{"formula": "diamond cubic Si", "sg": "No. 227", "case": "carbon interstitial defect next to a substitutional aluminum dopant, net spin 0 μB at charge +1 and 1 μB at charge 0, in a metastable form at charge 0", "xc": "r2SCAN meta-GGA", "remark": "it has rearranged away from the named sites; the same atoms are lower as another defect; such energies were too low in their lab check", "Eem for electron capture at q = +1 (vertical, if radiative) [eV]": 0.45, "vertical photoionization energy for electron emission from charge state 0 [eV]": 0.54, "vertical optical emission energy, defect to valence band, charge 0 before capture [eV]": 0.24, "vertical valence-band-to-defect transition energy, initial charge +1 [eV]": 0.32}
{"formula": "α-cristobalite SiO₂(101) surface with 4.9 single silanol groups per nm²", "case": "band of the Si-O stretch of OH bonded to Si (mixed with the bend of OH bonded to Si; motion of the slab's own bonds; the lower in wavenumber of 2 such; 2 modes per cell) at the reacting site after the step O-HfBr3* + H2O → O-HfBr2(OH)* + HBr (earlier: HfBr4 binds at O-H and loses Br as HBr), 1.6 nm² cell", "xc": "r2SCAN+rVV10", "remark": "not checked against measurements; the product may have lower forms", "IR intensity per cell with the field normal to the surface [km/mol]": 200}
{"formula": "zincblende GaP", "sg": "No. 216", "case": "palladium replacing gallium, net spin 2 μB at charge +1 and 3 μB at charge 0", "xc": "HSE06 hybrid DFT", "remark": "the spin is unsure; from an extrapolated curve; such barriers missed their lab check, and real ones can be far lower", "ΔEb for hole capture, q = 0 (classical, from potential energy curves along the configuration coordinate) [eV]": 0.01}
{"formula": "non-crystalline SiO₂ layer over a non-crystalline InGaZnO₄ underlayer", "case": "added O atom (bonded to 3 In at 2.08 to 2.20 Å and 1 Zn at 2.09 Å; 3.6 Å into the amorphous InGaZnO4 from the interface) at interstitial O (charge -2; 3.6 Å into the amorphous InGaZnO4 from the interface) in a stack", "xc": "r2SCAN ΔSCF on HSE06 geometries", "remark": "atoms' shifts narrowly missed their lab check; one small model of the interface; includes a wider rearrangement of the stack", "O 1s binding energy shift relative to the average inside the defect-free amorphous InGaZnO₄ [eV]": -1.56}
{"formula": "W", "sg": "No. 229", "case": "ordered substitutional alloy with Li occupying 1/16 of the W sites, neutral W15Li cell of symmetry Pm-3m", "xc": "RPBE", "average lattice parameter a referred to the host unit cell [Å]": 3.183}
{"formula": "AlF₃ (bulk)", "sg": "R-3c", "case": "etch reaction AlF3(s) + 3 Htfac(g) → Al(tfac)3(g) + 3 HF(g) (tfac = trifluoroacetylacetonate)", "xc": "r2SCAN+rVV10", "ΔE_overall per atom removed [eV]": 2.07}
{"formula": "bare GaN(10-10)", "case": "C atom (bonded to 3 H and C; one of 3 alike) of intact adsorbed AlEt3, coverage 1.01 per nm²", "xc": "r2SCAN+rVV10", "remark": "at best metastable, as a reacted form is lower", "shortest C-H bond distance [Å]": 1.09, "largest bonded C–H distance [Å]": 1.10, "C–C bond length [Å]": 1.54, "z coordinate relative to the highest non-hydrogen atom of the slab without adsorbate [Å]": 2.3}
{"formula": "wurtzite ZnO", "case": "missing zinc atom next to sulfur replacing oxygen, charge +1, spin 1/2, about C1 symmetry, nucleus: Zn with 4 O at 1.94 to 1.98 Å, 3.57 Å from the atom with the most spin", "xc": "PBEsol on HSE06 geometries", "remark": "the sign means little, as η is near 1", "quadrupole coupling constant of ⁶⁷Zn [MHz]": -4.09}
{"formula": "amorphous In-Zn oxide (In:Zn = 1:5)", "case": "Zn atom (bonded to 4 O; 2.46 Å from the defect) at interstitial H (charge +1; as a hydroxyl; nearest metals Zn at 2.4 Å, Zn at 2.4 Å, Zn at 2.5 Å, In at 2.7 Å and Zn at 2.7 Å)", "xc": "r2SCAN meta-GGA", "remark": "not checked against measurements; a learned potential made the glass; without the cell's charged background, about 0.2 eV higher per unit of positive charge; with the core hole its sign may differ", "Zn 1s binding energy shift in the initial-state approximation, relative to the Zn mean in the pristine film [eV]": -0.11, "defect-induced initial-state shift in the Zn 1s binding energy of the same atom [eV]": 0.17}
{"formula": "rhenium in place of an zirconium atom in amorphous ZrB₂", "case": "mean over sites", "xc": "RPBE on r2SCAN geometries", "remark": "not checked against measurements; a learned potential made the glass", "E_sub (vs. bulk Re and bulk Zr) [eV]": 1.59}
{"formula": "otherwise clean Si(001)-2×1", "case": "reaction F* + H* → HF(g) (recombinative desorption) at neighbouring atoms of two dimers in one row (Si-F and Ge-H), 2.36 nm² cell", "xc": "r2SCAN+rVV10", "remark": "the reference surface relaxed to a lower form", "transition-state shift in the cell's outward dipole with respect to the surface before the reaction step [e Å]": 0.09, "Hirshfeld charge on the reacting Si atom in the transition state [e]": 0.14, "Hirshfeld charge on the reacting Ge atom in the transition state [e]": -0.07, "Hirshfeld charge on the reacting F atom in the transition state [e]": -0.09, "Hirshfeld charge on the reacting H atom in the transition state [e]": 0.10, "μ_after − μ_before for the surface in this step (per cell, outward component, without any gaseous product) [e Å]": 0.05}
{"formula": "amorphous In-Zn oxide (In:Zn = 1:2)", "case": "Zn atom (bonded to 4 O; 2.88 Å from the defect) at an O vacancy holding one H (charge -1; as H on metal; the missing O was bonded to 2 In and 2 Zn; nearest metals Zn at 1.9 Å, In at 2.1 Å, Zn at 2.4 Å, In at 2.5 Å and Zn at 2.9 Å)", "xc": "r2SCAN meta-GGA", "remark": "not checked against measurements; a learned potential made the glass; it may ionize in a larger cell; metals trap two of the electrons, and in HSE06 such forms are almost never as stable as charge +1; includes a lasting rearrangement of the glass; without the cell's charged background, about 0.2 eV higher per unit of positive charge; with the core hole its sign may differ", "Zn 1s binding energy shift in the initial-state approximation, relative to the Zn mean in the pristine film [eV]": -0.12, "defect-induced initial-state shift in the Zn 1s binding energy of the same atom [eV]": 0.14}
{"formula": "low-density amorphous InGaZnO₄ (5.24 g/cm³) with one O atom replaced by F", "case": "at an O site originally bonded to Zn at 1.99 Å, Zn at 2.00 Å, In at 2.05 Å, In at 2.16 Å", "xc": "DD-PBE0", "remark": "a learned potential made the glass; not checked against measurements; one site in one model; one of its charges may have a lower form; the ion has left its site, so it's more like an interstitial near a neutral vacancy; includes a lasting rearrangement of the glass", "(1-/1+) defect level below the bottom of the conduction band [eV]": 0.07}
{"formula": "TiN", "sg": "No. 225", "case": "unsupported (100) film with a thickness of 1.06 nm, made, 5 atomic layers, with 5.6 Cl atoms/nm² adsorbed in an ordered layer on the top face", "xc": "RPBE on rescaled r2SCAN geometries", "remark": "this method missed its lab check on elements' work functions", "mean work function φ (upper and lower surfaces) [eV]": 4.17}
{"formula": "In-for-P substitution near the interface of Al₂O₃ with In-terminated InP(001)", "case": "7.8 Å into the InP from interface 2, the lower cation-terminated (001) face of InP against Al2O3, at a site bonded to 4 In", "xc": "HSE06 hybrid DFT", "remark": "one site in one model; a metastable level; includes a wider rearrangement of the stack; this method missed its lab check; includes rebonding", "vertical transition level relative to the valence band maximum of InP, q = +3 → +2 [eV]": 0.62, "reorganisation energy released in charge state +2 after vertical charge transition from +3 [eV]": 0.53, "vertical transition level relative to the valence band maximum of InP, q = +2 → +3 [eV]": -0.28, "reorganisation energy released in charge state +3 after vertical charge transition from +2 [eV]": 0.37, "mass-weighted structural difference between the equilibrium geometries in charge states +3 and +2 [amu^½ Å]": 12.9}
{"formula": "amorphous Ga-Zn-O with Ga:Zn = 2:1", "case": "O atom (bonded to 3 Ga; 3.44 Å from the defect) at an O vacancy holding one H (charge +1; as H on metal; the missing O was bonded to 2 Ga and 2 Zn; nearest metals Zn at 1.9 Å, Ga at 1.9 Å, Zn at 2.4 Å, Ga at 2.4 Å and Zn at 3.4 Å)", "xc": "r2SCAN meta-GGA", "remark": "not checked against measurements; a learned potential made the glass; without the cell's charged background, about 0.2 eV higher per unit of positive charge; with the core hole its sign may differ", "O 1s binding energy shift in the initial-state approximation, relative to the O mean in the pristine film [eV]": 0.45, "defect-induced initial-state shift in the O 1s binding energy of the same atom [eV]": -0.05}